Pb4STeSe2 (P4/mmm) by r2SCAN meta-GGA -> formation energy referenced to the P4/mmm phases of Pb4STe3 and Pb4SSe3 11.3 meV/atom